Relaxed structures from a DFT study of these cases:
- a regular As-As bond with added H near the interface of Al2O3 on As-terminated In0.5Ga0.5As(001)
- a regular As-As bond near the interface of Al2O3 on As-terminated In0.5Ga0.5As(001)

They can include metastable forms and reference structures, such as a clean host or a free molecule. Learned potentials proposed many of the starting structures, and made any amorphous part.

A periodic cell (Al58As56Ga24H5In24O81, charge +1), relaxed in r2SCAN:
248
Lattice="11.849 0 0 0 11.7451 0 -0.5169 -0.4714 31.2563" pbc="T T T"
As 0.936 0.666 0.198
As 7.956 2.082 0.205
As 4.162 4.73 0.185
As 8.097 7.8 0.231
As 0.731 6.599 0.32
H 5.266 5.758 0.375
As 3.458 9.347 0.64
As 9.617 9.731 0.624
As 10.802 4.923 0.78
In 0.081 2.621 1.643
In 5.759 8.749 1.617
Ga 2.667 11.461 1.629
Ga 8.521 0.031 1.726
In 5.726 2.965 1.665
Ga 2.622 5.767 1.83
In 11.735 8.628 1.837
Ga 8.9 6.083 1.928
As 4.111 1.331 3.002
As 10.077 1.395 3.118
As 7.383 4.441 3.111
As 4.168 7.194 3.191
As 7.263 10.21 3.207
As 1.44 4.178 3.279
As 1.39 10.148 3.314
As 10.166 7.36 3.518
In 5.653 -0.053 4.648
Ga 8.701 2.864 4.592
Ga 2.855 2.757 4.676
In 5.709 5.736 4.708
Ga 2.805 8.658 4.689
In 11.586 11.633 4.691
In 11.713 5.673 4.792
Ga 8.658 8.798 4.788
As 1.426 1.325 6.119
As 7.324 1.391 6.075
As 4.129 10.172 6.143
As 4.171 4.218 6.173
As 10.026 4.253 6.167
As 1.454 7.205 6.174
As 7.288 7.256 6.156
As 10.04 10.209 6.228
Ga 8.665 -0.056 7.618
In 11.681 2.796 7.611
Ga 2.793 5.719 7.614
Ga 8.667 5.778 7.611
In 11.667 8.674 7.639
Ga 2.763 11.611 7.626
In 5.767 2.787 7.663
In 5.719 8.725 7.656
As 4.142 1.318 9.104
As 10.059 1.356 9.075
As 1.409 4.288 9.075
As 7.326 4.316 9.101
As 4.131 7.195 9.069
As 10.037 7.221 9.091
As 1.41 10.153 9.101
As 7.33 10.208 9.092
Ga 2.776 2.819 10.537
Ga 8.718 2.842 10.528
Ga 2.765 8.637 10.546
In 5.747 -0.117 10.621
In 11.648 -0.118 10.558
In 11.618 5.72 10.556
In 5.696 5.755 10.589
Ga 8.686 8.729 10.563
As 1.38 1.399 11.991
As 7.363 1.426 12.021
As 1.359 7.189 12.004
As 7.3 7.246 12.01
As 4.172 10.061 11.997
As 10.072 10.178 12.047
As 10.068 4.224 12.054
As 4.118 4.255 12.06
Ga 2.781 -0.145 13.305
Ga 8.65 5.73 13.408
Ga 8.753 -0.005 13.483
Ga 2.664 5.687 13.484
In -0.195 8.668 13.517
In -0.173 2.802 13.606
In 5.788 2.857 13.563
In 5.743 8.652 13.607
As 4.128 1.26 14.786
As 1.42 10.265 14.823
As 3.997 7.125 14.937
As 9.962 7.153 14.878
As 7.407 10.285 14.891
As 10.12 1.35 15.143
As 1.38 4.264 15.139
As 7.311 4.437 15.057
Ga 8.775 8.795 16.319
Ga 2.838 8.868 16.28
In 5.611 -0.193 16.364
Ga 2.771 2.536 16.406
Ga 8.691 2.94 16.459
In 11.516 5.794 16.487
In -0.101 -0.223 16.622
In 5.506 5.729 16.582
As 0.746 7.982 17.505
As 6.572 7.982 17.507
H 8.407 0.334 17.719
As 7.304 1.376 17.749
As 2.112 0.6 17.783
As 4.543 3.521 17.762
As 10.633 9.473 17.935
As 4.661 9.614 17.869
As 9.975 4.51 18.239
H 1.076 7.695 18.957
Al 2.984 3.969 19.437
O 9.58 -0.237 19.727
O 1.382 4.677 19.76
O 6.852 5.899 19.821
Al -0.187 3.757 19.868
Al 6.894 7.845 19.901
O -0.018 1.968 19.966
Al 8.61 5.709 19.952
Al 1.563 1.068 20.077
Al 7.449 1.75 20.172
O 6.916 9.614 20.186
O 4.487 0.365 20.312
O 8.753 7.483 20.382
Al 10.384 1.053 20.479
O 9.12 2.337 20.51
Al 8.306 10.672 20.5
O 3.796 5.169 20.566
Al 5.592 10.823 20.593
Al 4.485 1.981 20.745
O 2.724 2.517 20.667
O 6.086 2.806 20.698
O 7.099 0.172 20.927
Al 5.45 5.751 20.873
Al 2.103 5.844 21.053
O 5.426 7.517 21.087
O 1.141 -0.113 21.277
O 2.597 7.519 21.422
O 11.137 3.868 21.602
O 8.722 4.954 21.582
O 0.357 6.384 21.635
Al 9.832 8.245 21.631
O -0.319 8.895 21.829
O 9.115 9.871 21.857
Al 9.325 3.326 22.001
Al 4.11 8.321 22.003
O 4.705 10.037 21.998
O 10.489 0.734 22.262
Al 0.652 10.399 22.347
Al 6.168 3.33 22.45
O 6.222 5.133 22.404
Al 1.044 7.848 22.413
O 4.406 2.653 22.495
O 1.979 4.767 22.515
O 7.785 2.555 22.634
Al 2.697 3.191 22.714
Al 0.181 4.979 22.662
Al 7.91 5.897 22.894
O 9.271 7.157 22.96
O 1.92 9.392 23.034
Al 9.743 10.861 23.177
Al 11.406 1.84 23.317
O 1.23 2.418 23.3
Al 4.782 10.974 23.555
O 5.886 0.738 23.731
O 10.091 2.993 23.664
O 4.069 7.712 23.715
O 11.409 10.721 23.796
O 8.469 0.009 23.981
Al 7.472 1.466 23.987
O 3.527 0.504 24.11
O 1.155 7.332 24.145
O 7.079 7.049 24.226
O 6.103 3.152 24.304
O 6.122 9.992 24.341
Al 4.63 1.936 24.412
O 8.299 4.858 24.364
O 11.436 5.167 24.358
O 9.061 9.424 24.508
O 3.205 3.281 24.611
Al 8.814 7.705 24.594
Al 2.556 8.571 24.562
Al 5.377 7.181 24.762
O 3.759 9.953 24.849
Al 9.935 4.292 24.873
Al 7.712 10.427 24.911
O -0.042 1.383 24.999
Al 6.653 4.641 25.077
Al 1.524 2.369 25.207
O 5.077 5.481 25.254
Al -0.123 -0.31 25.372
Al 0.728 6.139 25.405
Al 3.023 -0.311 25.665
O 7.916 1.657 25.774
Al 3.559 4.612 25.786
O 9.624 6.97 25.917
O 1.358 10.709 25.926
O 2.404 5.88 25.964
Al 5.323 9.836 25.965
O 4.958 1.932 26.237
O 2.459 1.277 26.289
O 0.974 3.621 26.28
O 5.332 8.08 26.305
O 2.212 8.399 26.325
O 9.856 3.449 26.414
O 10.338 0.019 26.47
Al 9.551 1.647 26.552
O 7.126 10.231 26.557
Al 6.572 2.325 26.72
O 6.826 4.097 26.725
O 4.425 11.084 26.874
O 0.236 6.657 27.119
Al 10.373 7.67 27.324
O 11.161 9.263 27.29
O 3.559 3.83 27.419
Al 1.151 9.535 27.352
Al 3.539 2.014 27.507
Al 2.208 6.971 27.491
Al 1.112 3.598 28.007
Al 5.233 7.604 28.033
Al 10.676 10.855 27.993
Al 9.706 3.69 28.226
O 3.879 6.499 28.231
O 8.542 8.422 28.213
Al 7.755 9.992 28.194
O 9.419 1.909 28.333
Al 6.776 4.827 28.324
O 6.932 2.002 28.384
O 6.638 6.581 28.413
O 0.52 11.122 28.377
O 1.898 2.108 28.645
Al 4.793 11.198 28.63
O 11.347 4.125 28.669
O 1.75 5.234 28.674
O 1.819 8.428 28.673
O 9.087 11.089 28.711
O 8.474 4.856 28.778
O 4.742 9.131 28.789
O 4.494 1.317 28.878
Al 3.647 4.851 28.946
O 10.263 6.749 28.864
Al -0.026 5.846 28.989
O 6.598 11.128 28.975
Al 8.426 6.847 29.104
Al 8.025 0.784 29.173
O 5.453 4.08 29.2
O 3.028 11.022 29.201
Al 1.612 0.44 29.353
Al 3.104 9.264 29.597
Al 5.711 2.335 29.666
H 9.512 9.458 30.446
H 9.711 4.321 30.656

A periodic cell (Al58As56Ga24H5In24O81, charge +2, net moment 1 μB), relaxed in HSE06:
248
Lattice="11.849 0 0 0 11.7451 0 -0.5169 -0.4714 31.2563" pbc="T T T"
As 8.044 2.262 0.15
As 4.213 4.74 0.181
H 5.349 5.749 0.312
As 7.817 7.202 0.271
As 1.052 0.854 0.391
As 10.727 4.874 0.38
As 0.727 6.549 0.469
As 3.508 9.326 0.621
As 11.009 10.997 0.572
In 5.86 8.69 1.526
In 5.789 2.955 1.65
Ga 8.801 0.289 1.671
In 11.777 2.919 1.76
In -0.013 8.712 1.82
Ga 2.795 11.372 1.765
Ga 2.728 5.8 1.872
Ga 8.98 5.769 1.877
As 7.5 10.251 2.937
As 4.193 1.332 2.998
As 7.425 4.338 3.192
As 4.29 7.232 3.196
As 10.186 1.502 3.281
As 1.548 4.226 3.31
As 10.151 7.374 3.312
As 1.489 10.11 3.414
In 5.855 11.653 4.512
Ga 2.935 2.762 4.695
Ga 8.743 2.888 4.734
In 5.801 5.755 4.722
In 11.762 5.788 4.697
Ga 8.744 8.822 4.677
Ga 2.954 8.656 4.753
In 11.711 11.65 4.755
As 7.379 1.35 6.1
As 7.386 7.305 6.112
As 4.303 10.217 6.104
As 1.519 1.359 6.153
As 4.254 4.236 6.169
As 10.133 4.352 6.156
As 1.517 7.224 6.166
As 10.109 10.196 6.188
Ga 8.741 -0.081 7.623
In -0.102 2.849 7.608
Ga 2.849 5.722 7.61
Ga 8.755 5.833 7.609
In -0.109 8.692 7.634
In 5.82 8.736 7.65
Ga 2.889 11.626 7.615
In 5.832 2.79 7.665
As 10.135 1.372 9.045
As 4.207 7.211 9.041
As 4.225 1.333 9.119
As 1.475 4.305 9.087
As 7.4 4.336 9.07
As 10.119 7.252 9.102
As 1.498 10.172 9.072
As 7.407 10.206 9.107
In -0.124 -0.101 10.533
Ga 2.84 2.83 10.547
Ga 8.781 2.852 10.512
Ga 2.837 8.647 10.532
In 5.824 -0.113 10.627
In -0.166 5.735 10.565
In 5.76 5.761 10.566
Ga 8.762 8.74 10.585
As 1.434 1.407 11.989
As 7.425 1.439 12.018
As 10.129 4.233 12.046
As 1.424 7.206 11.999
As 7.354 7.249 12.001
As 4.24 10.069 11.991
As 10.153 10.201 12.041
As 4.188 4.272 12.053
Ga 2.839 -0.14 13.298
Ga 8.697 5.731 13.404
Ga 8.815 0.003 13.483
Ga 2.724 5.698 13.482
In -0.133 8.677 13.514
In -0.125 2.805 13.601
In 5.839 2.86 13.558
In 5.798 8.649 13.6
As 4.176 1.268 14.786
As 1.479 10.269 14.82
As 4.056 7.136 14.942
As 10.017 7.161 14.866
As 7.452 10.283 14.882
As 10.172 1.358 15.144
As 1.423 4.271 15.13
As 7.348 4.44 15.054
In 5.656 -0.195 16.348
Ga 8.83 8.802 16.311
Ga 2.883 8.87 16.286
Ga 2.805 2.544 16.402
Ga 8.731 2.948 16.456
In 11.559 5.798 16.477
In -0.047 -0.22 16.601
In 5.547 5.727 16.583
As 0.781 7.988 17.487
As 6.61 7.985 17.507
H 8.447 0.336 17.717
As 7.337 1.37 17.728
As 2.159 0.592 17.785
As 4.583 3.51 17.769
As 10.689 9.483 17.917
As 4.718 9.62 17.865
As 9.999 4.504 18.217
H 1.113 7.699 18.937
Al 2.989 3.931 19.428
O 1.386 4.628 19.746
O 9.558 11.446 19.734
Al -0.184 3.699 19.841
O 6.857 5.875 19.825
Al 8.619 5.691 19.936
Al 6.888 7.814 19.906
O -0.035 1.907 19.956
Al 1.548 1.009 20.079
Al 7.433 1.71 20.15
O 6.897 9.573 20.221
O 4.449 0.321 20.352
O 8.748 7.455 20.404
Al 10.366 0.994 20.473
O 9.106 2.284 20.498
Al 8.277 10.638 20.515
O 3.793 5.136 20.568
Al 5.567 10.783 20.595
O 2.716 2.486 20.693
O 6.076 2.762 20.701
Al 4.478 1.941 20.751
O 7.07 0.141 20.909
Al 5.45 5.714 20.866
Al 2.099 5.814 21.034
O 5.419 7.475 21.095
O 1.092 -0.158 21.287
O 2.592 7.495 21.413
O 11.128 3.812 21.571
O 8.743 4.917 21.558
O 0.352 6.355 21.585
Al 9.784 8.224 21.67
O 11.483 8.846 21.863
O 9.076 9.848 21.889
Al 9.315 3.275 21.976
Al 4.107 8.288 22
O 4.7 10.005 22.03
O 10.457 0.675 22.261
Al 6.165 3.286 22.45
O 6.238 5.09 22.397
Al 1.034 7.808 22.391
Al 0.587 10.359 22.358
O 4.399 2.633 22.502
O 1.951 4.729 22.49
O 7.776 2.512 22.634
Al 2.673 3.149 22.642
Al 0.157 4.949 22.599
Al 7.925 5.833 22.864
O 9.185 7.15 23.002
O 1.856 9.36 23.05
Al 9.685 10.834 23.21
Al 11.403 1.789 23.28
O 1.222 2.372 23.267
O 10.083 2.923 23.63
Al 4.75 10.967 23.577
O 5.852 0.739 23.743
O 4.048 7.708 23.714
O 11.355 10.694 23.827
O 8.426 -0.029 24.049
Al 7.444 1.442 23.994
O 3.504 0.497 24.127
O 1.202 7.225 24.088
O 6.108 3.152 24.314
O 8.338 4.815 24.323
O 11.399 5.132 24.288
O 7.005 6.893 24.318
Al 4.598 1.946 24.4
O 6.069 10.023 24.431
Al 2.518 8.527 24.549
O 8.967 9.373 24.544
O 3.171 3.265 24.589
Al 8.703 7.657 24.648
Al 9.942 4.208 24.827
Al 5.29 7.126 24.79
O 3.689 9.946 24.869
O -0.054 1.388 24.985
Al 6.656 4.716 25.001
Al 7.665 10.398 25.003
Al 1.508 2.384 25.155
O 5.023 5.429 25.248
Al 0.81 5.979 25.309
Al -0.161 -0.291 25.373
Al 2.968 -0.302 25.666
O 7.867 1.645 25.786
Al 3.539 4.563 25.784
O 2.466 5.891 25.955
Al 5.212 9.805 26
O 1.296 10.746 25.995
O 9.4 7.028 26.079
O 4.89 2.016 26.246
O 0.969 3.713 26.176
O 2.405 1.299 26.28
O 5.229 8.049 26.305
O 2.14 8.41 26.307
O 9.85 3.421 26.399
O 10.289 0.019 26.456
Al 9.499 1.645 26.544
Al 6.525 2.409 26.657
O 6.835 4.162 26.657
O 7.068 10.075 26.66
O 0.257 6.634 26.89
O 4.374 11.125 26.877
Al 10.6 7.483 27.211
O 11.073 9.205 27.307
Al 1.078 9.515 27.339
Al 3.467 2.031 27.503
O 3.393 3.836 27.46
Al 2.129 6.958 27.463
Al 1.116 3.673 27.926
Al 5.189 7.609 28.035
Al 10.551 10.813 27.952
Al 9.69 3.69 28.229
Al 6.751 4.879 28.245
O 9.375 1.921 28.322
O 6.865 2.083 28.337
O 3.833 6.522 28.259
O 6.679 6.649 28.332
Al 7.522 10.116 28.336
O 0.36 11.097 28.438
O 1.761 2.102 28.621
O 11.338 4.122 28.616
Al 4.681 11.292 28.634
O 8.444 4.855 28.741
O 1.662 5.308 28.691
O 1.762 8.441 28.653
O 8.951 11.131 28.656
O 10.261 6.782 28.84
O 4.706 9.163 28.758
O 4.406 1.387 28.899
Al 3.598 4.892 28.964
O 8.268 8.609 29.015
O 6.446 11.281 29.043
Al 7.989 0.916 29.148
O 5.406 4.155 29.108
Al 8.414 6.693 29.223
O 2.924 11.051 29.183
Al 1.48 0.433 29.285
Al -0.11 5.722 29.336
Al 5.658 2.425 29.624
Al 3.057 9.272 29.565
H 8.846 8.943 29.716
H 10.371 10.08 30.377

A periodic cell (Al58As56Ga24H5In24O81, charge +2, net moment 1 μB), relaxed in HSE06:
248
Lattice="11.849 0 0 0 11.7451 0 -0.5169 -0.4714 31.2563" pbc="T T T"
As 8.125 2.273 0.136
As 4.248 4.823 0.191
H 5.366 5.852 0.316
As 0.652 6.599 0.277
As 7.838 7.41 0.294
As 0.984 0.88 0.366
As 10.667 4.918 0.388
As 10.978 10.997 0.574
As 3.43 9.362 0.682
Ga 8.827 0.303 1.64
In 5.803 8.786 1.554
In 11.736 2.947 1.747
In 5.761 3.059 1.662
Ga 2.661 5.894 1.769
In 0.004 8.723 1.755
Ga 2.734 11.44 1.771
Ga 8.967 5.882 1.879
As 7.481 10.319 2.939
As 4.178 1.386 2.978
As 1.522 4.302 3.244
As 7.425 4.415 3.177
As 4.24 7.269 3.176
As 10.158 1.541 3.282
As 10.167 7.446 3.31
As 1.442 10.146 3.407
In 5.832 -0.033 4.51
Ga 2.904 2.832 4.654
Ga 8.734 2.945 4.723
In 5.763 5.804 4.706
In 11.749 5.831 4.686
Ga 2.927 8.708 4.738
Ga 8.726 8.88 4.663
In 11.682 -0.049 4.753
As 1.502 1.414 6.126
As 7.358 1.412 6.091
As 10.12 4.402 6.15
As 7.366 7.351 6.089
As 4.281 10.264 6.092
As 4.223 4.281 6.154
As 1.497 7.272 6.158
As 10.081 10.245 6.189
Ga 2.868 -0.066 7.598
Ga 8.714 -0.029 7.617
In -0.119 2.891 7.597
Ga 2.826 5.77 7.602
Ga 8.731 5.879 7.596
In 11.716 8.736 7.627
In 5.8 8.781 7.634
In 5.802 2.839 7.656
As 10.116 1.416 9.038
As 4.189 7.256 9.031
As 4.202 1.377 9.111
As 1.454 4.348 9.08
As 7.377 4.382 9.059
As 10.095 7.295 9.094
As 1.477 10.22 9.056
As 7.383 10.249 9.099
In -0.146 -0.062 10.526
Ga 2.818 2.871 10.543
Ga 8.758 2.895 10.503
Ga 2.815 8.692 10.519
In 5.798 -0.072 10.62
In 5.739 5.803 10.56
In 11.658 5.775 10.557
Ga 8.739 8.781 10.579
As 1.412 1.444 11.985
As 7.404 1.476 12.01
As 4.169 4.311 12.048
As 10.105 4.272 12.04
As 1.402 7.248 11.987
As 7.333 7.287 11.999
As 4.218 10.108 11.985
As 10.134 10.237 12.037
Ga 2.817 -0.103 13.296
Ga 8.673 5.765 13.405
Ga 8.792 0.037 13.478
Ga 2.701 5.739 13.471
In -0.153 8.711 13.512
In -0.151 2.841 13.595
In 5.819 2.894 13.554
In 5.776 8.686 13.595
As 4.157 1.301 14.783
As 1.463 10.3 14.821
As 4.035 7.17 14.936
As 9.998 7.192 14.867
As 7.431 10.318 14.881
As 10.15 1.388 15.141
As 1.399 4.31 15.118
As 7.329 4.468 15.057
Ga 8.809 8.833 16.309
Ga 2.866 8.899 16.289
In 5.635 -0.161 16.352
Ga 2.788 2.592 16.389
Ga 8.71 2.969 16.46
In 11.538 5.826 16.48
In -0.063 -0.186 16.599
In 5.518 5.754 16.579
As 0.761 8.017 17.49
As 6.592 8.007 17.501
H 8.427 0.358 17.728
As 7.316 1.394 17.739
As 2.146 0.638 17.774
As 4.563 3.537 17.766
As 10.671 9.517 17.915
As 4.709 9.644 17.867
As 9.995 4.507 18.22
H 1.091 7.731 18.942
Al 2.975 3.902 19.451
O 9.54 -0.281 19.752
Al -0.194 3.692 19.849
O 1.377 4.606 19.777
O 6.84 5.874 19.811
Al 8.602 5.689 19.929
Al 6.876 7.809 19.897
O -0.051 1.902 19.968
Al 1.528 0.995 20.075
Al 7.398 1.714 20.168
O 6.891 9.562 20.239
O 4.415 0.282 20.379
O 8.748 7.455 20.365
Al 10.34 1.015 20.492
O 9.076 2.301 20.494
Al 8.265 10.638 20.524
O 3.775 5.101 20.597
Al 5.548 10.755 20.606
O 2.685 2.444 20.747
O 6.016 2.742 20.72
Al 4.441 1.89 20.815
O 7.046 0.134 20.913
Al 5.43 5.701 20.853
Al 2.098 5.763 21.088
O 5.406 7.461 21.09
O 1.102 -0.191 21.27
O 2.601 7.438 21.49
O 11.107 3.814 21.577
O 8.7 4.934 21.561
O 0.366 6.332 21.635
Al 9.807 8.209 21.624
O -0.34 8.823 21.88
O 9.104 9.832 21.868
Al 9.286 3.302 21.964
Al 4.117 8.248 22.047
O 4.698 9.968 22.052
O 10.433 0.717 22.282
O 6.191 5.086 22.387
Al 0.631 10.331 22.354
Al 6.126 3.291 22.463
O 1.908 4.626 22.523
Al 1.039 7.775 22.458
O 7.746 2.527 22.613
O 4.37 2.575 22.556
Al 0.133 4.93 22.628
Al 2.629 3.053 22.714
Al 7.855 5.87 22.858
O 9.213 7.135 22.944
O 1.87 9.325 23.095
Al 9.704 10.805 23.199
Al 11.306 1.799 23.373
O 1.18 2.244 23.433
O 10.04 3.005 23.632
Al 4.779 10.913 23.604
O 5.886 0.699 23.779
O 4.065 7.662 23.768
O 11.396 10.74 23.794
O 8.435 -0.042 23.979
Al 7.48 1.432 23.959
O 3.534 0.444 24.161
O 7.033 7.02 24.208
O 1.191 7.208 24.174
O 6.087 3.128 24.328
O 8.257 4.848 24.322
O 11.423 5.133 24.321
Al 4.627 1.889 24.438
O 6.097 9.956 24.427
O 3.179 3.236 24.648
Al 8.734 7.684 24.562
Al 2.541 8.486 24.599
O 8.997 9.398 24.555
Al 9.891 4.338 24.806
Al 5.373 7.16 24.819
O 3.719 9.893 24.904
Al 7.679 10.44 25.003
Al 6.662 4.61 25.095
O -0.349 1.419 25.168
Al 1.508 2.387 25.25
O 5.1 5.443 25.324
Al -0.196 -0.37 25.402
Al 0.795 5.953 25.406
Al 2.965 -0.369 25.683
O 8.035 1.694 25.692
Al 3.589 4.554 25.816
O 9.52 6.899 25.874
O 2.47 5.849 26.002
Al 5.279 9.837 26.045
O 1.285 10.691 25.993
O 2.406 1.254 26.29
Al 9.783 1.611 26.308
O 4.988 1.936 26.275
O 9.901 3.501 26.328
O 0.974 3.698 26.252
O 10.216 -0.193 26.421
O 5.383 8.065 26.359
O 2.153 8.344 26.364
O 7.024 10.389 26.644
Al 6.667 2.277 26.657
O 6.931 4.065 26.742
O 4.306 11.07 26.926
O 0.197 6.524 27.083
Al 10.479 7.453 27.178
O 11.084 9.11 27.291
Al 1.065 9.442 27.375
Al 3.545 1.939 27.503
O 3.449 3.753 27.467
Al 2.257 6.9 27.533
Al 1.236 3.64 27.993
Al 10.489 10.689 27.957
Al 9.912 3.61 28.082
Al 5.298 7.561 28.076
O 9.723 1.866 28.155
O 3.978 6.407 28.223
O 7.055 1.848 28.296
Al 6.842 4.749 28.359
O 6.767 6.503 28.435
Al 7.502 10.242 28.359
O 0.319 11.011 28.429
O 8.236 8.71 28.516
O 1.797 2.034 28.643
O -0.401 4.14 28.637
O 1.795 5.29 28.681
O 1.734 8.324 28.699
Al 4.619 11.163 28.693
O 8.976 11.21 28.731
O 10.071 6.706 28.756
O 4.592 9.016 28.79
O 4.443 1.29 28.904
O 8.515 4.377 28.929
Al 3.723 4.796 28.971
Al -0.048 5.856 29.034
O 5.508 3.937 29.14
Al 8.427 1.095 29.161
O 2.856 10.965 29.208
O 6.267 11.061 29.217
Al 1.438 0.365 29.279
Al 8.342 7.195 29.262
Al 5.823 2.159 29.574
Al 3.004 9.186 29.615
H 8.828 4.45 29.891
H 10.241 10.12 30.394

A periodic cell (Al58As56Ga24H5In24O81, charge +1), relaxed in HSE06:
248
Lattice="11.849 0 0 0 11.7451 0 -0.5169 -0.4714 31.2563" pbc="T T T"
As 7.949 2.072 0.222
As 4.144 4.711 0.186
H 0.208 11.738 0.152
As 1.271 1.058 0.334
As 8.1 7.729 0.26
As 10.611 4.827 0.376
H 5.245 5.739 0.391
As 0.637 6.476 0.464
As 3.463 9.331 0.623
As 9.568 9.675 0.648
In 5.782 8.69 1.568
Ga 8.463 -0.015 1.719
In 11.647 2.855 1.737
In 5.73 2.952 1.666
Ga 2.788 11.406 1.734
Ga 2.608 5.713 1.871
Ga 8.983 5.932 1.861
In 11.671 8.568 1.877
As 4.157 1.319 3.05
As 10.037 1.317 3.135
As 7.376 4.41 3.115
As 4.172 7.174 3.174
As 7.232 10.159 3.208
As 1.426 4.141 3.322
As 1.361 10.116 3.295
As 10.13 7.266 3.517
Ga 8.673 2.829 4.598
Ga 2.839 2.716 4.706
In 5.706 5.715 4.701
Ga 2.803 8.629 4.678
In 5.675 11.649 4.683
In 11.59 11.601 4.707
In 11.717 5.654 4.813
Ga 8.646 8.741 4.774
As 1.41 1.289 6.143
As 7.321 1.361 6.103
As 4.118 10.143 6.147
As 4.17 4.2 6.172
As 10.023 4.221 6.166
As 1.448 7.195 6.184
As 7.273 7.223 6.165
As 10.032 10.165 6.216
Ga 8.669 -0.094 7.627
In 11.666 2.774 7.622
Ga 2.79 5.699 7.619
Ga 8.664 5.747 7.615
In 11.66 8.654 7.646
Ga 2.757 11.578 7.645
In 5.757 2.769 7.67
In 5.709 8.696 7.661
As 4.141 1.296 9.111
As 10.061 1.325 9.085
As 1.398 4.267 9.078
As 7.318 4.29 9.109
As 4.13 7.171 9.08
As 10.037 7.194 9.095
As 1.398 10.125 9.117
As 7.32 10.177 9.095
Ga 2.772 2.801 10.544
Ga 8.715 2.816 10.535
In 5.748 -0.139 10.623
In 11.648 -0.138 10.573
In 5.695 5.733 10.596
In 11.618 5.7 10.562
Ga 2.762 8.613 10.559
Ga 8.684 8.703 10.57
As 1.375 1.382 12.002
As 7.356 1.403 12.029
As 1.353 7.166 12.016
As 7.292 7.226 12.018
As 4.176 10.044 12.003
As 4.121 4.236 12.067
As 10.072 4.204 12.057
As 10.071 10.156 12.054
Ga 2.787 -0.159 13.313
Ga 8.649 5.708 13.412
Ga 8.753 -0.024 13.492
Ga 2.667 5.669 13.495
In -0.195 8.652 13.523
In -0.173 2.788 13.614
In 5.788 2.837 13.569
In 5.742 8.636 13.613
As 4.132 1.247 14.799
As 1.42 10.248 14.826
As 4.003 7.114 14.948
As 9.964 7.137 14.878
As 7.397 10.269 14.898
As 10.125 1.336 15.15
As 1.375 4.25 15.148
As 7.307 4.418 15.062
Ga 8.776 8.781 16.313
Ga 2.841 8.86 16.288
In 5.615 -0.201 16.375
Ga 2.77 2.526 16.416
Ga 8.697 2.93 16.469
In 11.519 5.79 16.488
In -0.089 -0.23 16.618
In 5.51 5.716 16.585
As 0.734 7.982 17.498
As 6.569 7.974 17.507
H 8.428 0.316 17.722
As 2.13 0.571 17.785
As 7.321 1.353 17.758
As 4.568 3.496 17.76
As 10.635 9.472 17.915
As 4.674 9.601 17.867
As 9.991 4.5 18.24
H 1.056 7.689 18.948
Al 3.012 3.954 19.439
O 9.602 -0.239 19.737
O 1.412 4.661 19.751
O 6.883 5.901 19.824
Al -0.161 3.742 19.859
Al 6.918 7.846 19.901
O 0.001 1.955 19.963
Al 8.638 5.713 19.963
Al 1.574 1.048 20.081
Al 7.473 1.74 20.183
O 6.941 9.616 20.184
O 4.519 0.358 20.312
O 8.777 7.487 20.39
Al 10.405 1.047 20.494
O 9.14 2.332 20.517
Al 8.33 10.672 20.508
O 3.827 5.166 20.556
Al 5.624 10.823 20.607
Al 4.513 1.971 20.744
O 2.751 2.504 20.672
O 6.11 2.797 20.701
O 7.124 0.166 20.94
Al 5.48 5.75 20.871
Al 2.137 5.842 21.038
O 5.456 7.514 21.085
O 1.135 -0.123 21.282
O 2.636 7.521 21.405
O 11.156 3.859 21.587
O 8.753 4.957 21.59
O 0.397 6.383 21.597
Al 9.839 8.251 21.65
O -0.309 8.884 21.842
O 9.134 9.878 21.871
Al 9.344 3.323 22.005
Al 4.145 8.322 21.998
O 4.733 10.04 22.006
O 10.506 0.732 22.275
O 6.252 5.128 22.4
Al 1.082 7.847 22.382
Al 0.644 10.394 22.359
O 4.432 2.652 22.492
Al 6.192 3.327 22.451
O 2 4.761 22.493
O 7.804 2.55 22.64
Al 0.203 4.98 22.622
Al 2.721 3.186 22.69
Al 7.936 5.89 22.903
O 9.268 7.171 22.975
O 1.925 9.394 23.029
Al 9.74 10.857 23.209
Al 11.429 1.845 23.312
O 1.252 2.425 23.284
Al 4.792 10.979 23.567
O 10.113 2.991 23.662
O 4.105 7.727 23.708
O 5.898 0.744 23.751
O 11.411 10.721 23.82
O 8.474 0.018 24.01
Al 7.48 1.479 24.004
O 3.542 0.515 24.111
O 1.24 7.29 24.083
O 7.088 7.027 24.244
O 6.129 3.156 24.307
O -0.395 5.166 24.31
Al 4.643 1.946 24.412
O 8.333 4.852 24.367
O 6.123 9.999 24.359
Al 2.584 8.559 24.543
O 9.042 9.432 24.517
O 3.229 3.291 24.595
Al 8.803 7.711 24.613
Al 5.389 7.183 24.774
O 3.756 9.969 24.845
Al 9.97 4.282 24.878
Al 7.705 10.442 24.939
O -0.006 1.397 24.988
Al 6.684 4.655 25.072
Al 1.548 2.392 25.178
O 5.105 5.479 25.246
Al 0.823 6.078 25.314
Al -0.119 -0.281 25.384
Al 3.027 -0.294 25.662
O 7.912 1.67 25.794
Al 3.599 4.609 25.779
O 2.481 5.899 25.935
O 9.58 6.984 25.95
Al 5.315 9.844 25.975
O 1.353 10.76 25.983
O 4.951 1.98 26.244
O 1.002 3.684 26.214
O 2.469 1.305 26.273
O 5.324 8.088 26.306
O 2.223 8.431 26.301
O 9.875 3.454 26.433
O 10.344 0.052 26.478
Al 9.535 1.671 26.586
O 7.106 10.249 26.58
Al 6.568 2.355 26.724
O 6.829 4.116 26.725
O 0.306 6.697 26.913
O 4.421 11.112 26.863
Al 10.596 7.549 27.228
O 11.157 9.249 27.262
Al 1.141 9.529 27.328
O 3.517 3.858 27.432
Al 3.53 2.045 27.497
Al 2.166 6.977 27.456
Al 1.122 3.662 27.947
Al 5.22 7.619 28.037
Al 10.621 10.82 27.968
O 3.847 6.531 28.244
Al 7.69 10.024 28.24
Al 9.703 3.712 28.279
Al 6.768 4.848 28.324
O 9.383 1.937 28.357
O 6.902 2.037 28.395
O 6.601 6.583 28.418
O 8.402 8.475 28.385
O 0.429 11.123 28.46
O 1.86 2.134 28.598
O 1.795 8.446 28.648
Al 4.767 11.226 28.617
O 11.367 4.108 28.657
O 8.473 4.913 28.744
O 1.701 5.288 28.685
O 9.052 11.119 28.705
O 10.343 6.762 28.818
O 4.72 9.162 28.773
O 4.456 1.341 28.882
Al 3.631 4.89 28.951
O 6.555 11.187 28.99
Al 8.442 6.861 29.076
Al 7.998 0.816 29.17
O 5.434 4.102 29.197
O 2.988 11.041 29.166
Al 1.592 0.464 29.264
Al -0.067 5.744 29.291
Al 3.08 9.278 29.566
Al 5.677 2.359 29.667
H 9.457 9.418 30.47
